1. isolated Sn⁰–Bi⁰ atom pair, lowest electronic state found, head-on collision, by centre-of-mass energy: scalar-relativistic Hartree-Fock (remark: not checked against measurements; lacks spin-orbit coupling, which matters here) distance of closest approach (at 1 eV) 2.331 Å, distance of closest approach (at 3 eV) 2.140 Å, distance of closest approach (at 10 eV) 1.871 Å, distance of closest approach (at 30 eV) 1.602 Å, distance of closest approach (at 100 eV) 1.304 Å